Calculated properties

With HSE06, we obtain for C12GeSi11 in No. 156 a computed band gap with spin-orbit coupling of 2.24 eV.

Calculations on Ca8Ge15HgO40 in No. 8 with r²SCANh yield a computed band gap with spin-orbit coupling of 2.47 eV, a density of 5.34 g/cm³ and an energy above competing phases of 27 meV/atom.